First-principles data

TiNiGe [P6̄2m, no. 189]; LDA; electronic DOS in a window of about ±0.2 eV centered on the Fermi energy: 0.684 states/eV per atom
HfNi4Zn2Ge [P4/mmm]; HSE06; electronic DOS in a window of about ±0.2 eV centered on the Fermi energy: 0.287 states/eV per atom; G_Hill: 58.40 GPa; E_VRH: 156.3 GPa; elastic tensor component C11: 272.1 GPa; elastic tensor component C12: 74.89 GPa; elastic tensor component C13: 135.1 GPa
Ni4Si [P4/nmm]; r2SCAN; electronic DOS in a window of about ±0.2 eV centered on the Fermi energy: 0.966 states/eV per atom; spin polarization around the Fermi energy: -57.46 %; maximum spin magnetic moment on a single atom: 0.553 Bohr magnetons
NiCuAl₄ [C2/m, no. 12]; rVV10; electronic DOS in a window of about ±0.2 eV centered on the Fermi energy: 0.411 states/eV per atom
Mg2ZnAl [P4mm]; SOGGA; electronic DOS in a window of about ±0.2 eV centered on the Fermi energy: 0.406 states/eV per atom; mean carrier speed at the Fermi energy: 8.580 10⁵ m/s; ΔE relative to P63/mmc: -35.98 meV atom⁻¹
Ti₃PtAu₂ [P4/mmm, no. 123]; r2SCAN+SOC; electronic DOS in a window of about ±0.2 eV centered on the Fermi energy: 1.075 states/eV per atom; maximum spin magnetic moment on a single atom: 0.912 Bohr magnetons; maximum absolute site-resolved orbital moment m_orb: 0.031 Bohr magnetons
TaW2Al5 [P4/mmm]; optB88-vdW; electronic DOS in a window of about ±0.2 eV centered on the Fermi energy: 0.699 states/eV per atom
Nb3WCN2 [Imm2]; PBEsol; electronic DOS in a window of about ±0.2 eV centered on the Fermi energy: 0.364 states/eV per atom
Sc5Pt4Sn [P4/mmm]; PBEsol; electronic DOS in a window of about ±0.2 eV centered on the Fermi energy: 0.645 states/eV per atom
SrCaFe2O4 [I4/mmm]; r2SCAN+SOC; electronic DOS in a window of about ±0.2 eV centered on the Fermi energy: 0.299 states/eV per atom; maximum spin magnetic moment on a single atom: 3.415 Bohr magnetons; maximum absolute site-resolved orbital moment m_orb: 0.018 Bohr magnetons
Sr2Pd3ZnGe4 [P-4m2], +1% uniaxial strain along [001], other dimensions held; BEEF-vdW; electronic DOS in a window of about ±0.2 eV centered on the Fermi energy: 0.462 states/eV per atom
hexagonal close-packed titanium; r2SCAN; electronic DOS in a window of about ±0.2 eV centered on the Fermi energy: 0.938 states/eV per atom; mean carrier speed at the Fermi energy: 2.910 10⁵ m/s
Ba₂Pt₂Pd₂P₃ [I4̄m2, no. 119]; rev-vdW-DF2; electronic DOS in a window of about ±0.2 eV centered on the Fermi energy: 0.453 states/eV per atom
CoAu₂In₂ [P3̄m1, no. 164]; SCAN+rVV10; electronic DOS in a window of about ±0.2 eV centered on the Fermi energy: 0.496 states/eV per atom; spin polarization around the Fermi energy: -57.61 %; maximum spin magnetic moment on a single atom: 2.119 Bohr magnetons
HfFeAl5 [P4/mmm], at 5 GPa; BEEF-vdW; electronic DOS in a window of about ±0.2 eV centered on the Fermi energy: 0.391 states/eV per atom
BaGdGe₂ [Cmcm, no. 63]; r2SCAN; electronic DOS in a window of about ±0.2 eV centered on the Fermi energy: 0.321 states/eV per atom; spin polarization around the Fermi energy: 13.79 %; maximum spin magnetic moment on a single atom: 7.241 Bohr magnetons
Ta2Ir [I4/mmm], -2% uniaxial strain along [001]; HSE06; electronic DOS in a window of about ±0.2 eV centered on the Fermi energy: 0.762 states/eV per atom; mean carrier speed at the Fermi energy: 4.230 10⁵ m/s
ZnY₂Pd₃ [P4/mmm, no. 123], -2% isotropic strain within the (001) plane; LAK (remark: doubtful: the k-mesh, or the interpolation on it, may be too coarse); electronic DOS in a window of about ±0.2 eV centered on the Fermi energy: 0.494 states/eV per atom
Au₄Cu₃Zn [I4/mmm, no. 139]; r2SCAN; electronic DOS in a window of about ±0.2 eV centered on the Fermi energy: 0.287 states/eV per atom
molybdenum diphosphide (MoP₂) [Cmc2₁, no. 36], at p = 3 GPa; rev-vdW-DF2; electronic DOS in a window of about ±0.2 eV centered on the Fermi energy: 0.169 states/eV per atom
Si₂Se₃ [P3̄1m, no. 162], in the unit cell of Si₂Te₃; LDA+SOC; electronic DOS in a window of about ±0.2 eV centered on the Fermi energy: 0.566 states/eV per atom
CoNi₄ [R3̄m, no. 166]; r2SCAN-L; electronic DOS in a window of about ±0.2 eV centered on the Fermi energy: 1.228 states/eV per atom; spin polarization around the Fermi energy: -75.10 %; maximum spin magnetic moment on a single atom: 1.729 Bohr magnetons
IrIn₄ [Im3̄m, no. 229]; MS-B86bl (remark: doubtful); electronic DOS in a window of about ±0.2 eV centered on the Fermi energy: 0.812 states/eV per atom
Ba₂SrFeS₆ [I4/m, no. 87]; PBEsol; electronic DOS in a window of about ±0.2 eV centered on the Fermi energy: 0.822 states/eV per atom; spin polarization around the Fermi energy: -56.40 %; maximum spin magnetic moment on a single atom: 2.064 Bohr magnetons
Pt₂NiAl₄ [R3̄m, no. 166]; PBEsol; electronic DOS in a window of about ±0.2 eV centered on the Fermi energy: 0.407 states/eV per atom; G_Hill: 39.85 GPa; E_VRH: 110.6 GPa; elastic tensor component C11: 252.9 GPa; elastic tensor component C12: 138.4 GPa; elastic tensor component C13: 108.3 GPa
IrAu₇ [Fm3̄m, no. 225]; mBEEF; electronic DOS in a window of about ±0.2 eV centered on the Fermi energy: 0.568 states/eV per atom
IrGe [Pnma, no. 62], +1.8% [100]/[001] shear strain; PBEsol; electronic DOS in a window of about ±0.2 eV centered on the Fermi energy: 0.562 states/eV per atom; elastic strain energy: 1.237 meV atom⁻¹; shearing stress: 1.370 GPa
Cu2CdSnSe4 [Pmm2], +4.5% shear strain between [001] and [010]; PBEsol; electronic DOS in a window of about ±0.2 eV centered on the Fermi energy: 0.099 states/eV per atom; elastic strain energy: 4.309 meV atom⁻¹; shearing stress: 1.267 GPa
Ta4TiPt3 [Cmmm]; PBEsol; electronic DOS in a window of about ±0.2 eV centered on the Fermi energy: 0.738 states/eV per atom
YAlC [Cmcm]; r2SCAN; electronic DOS in a window of about ±0.2 eV centered on the Fermi energy: 0.125 states/eV per atom
Y₂TiIr₃ [P4/mmm, no. 123]; PBEsol; electronic DOS in a window of about ±0.2 eV centered on the Fermi energy: 0.493 states/eV per atom; G_Hill: 63.23 GPa; E_VRH: 168.2 GPa; elastic tensor component C11: 248.0 GPa; elastic tensor component C12: 100.2 GPa; elastic tensor component C13: 128.4 GPa
MgPb₃SnSe₅ [R3m, no. 160], in the unit cell of MgPb₃SnS₅; PBEsol; electronic DOS in a window of about ±0.2 eV centered on the Fermi energy: 0.037 states/eV per atom